PET-MAD-S 1.6 (machine-learned potential) predicts that Ag3Zn7 (P3m1, no. 156) has a second-order elastic constant C44 of 43.40 GPa.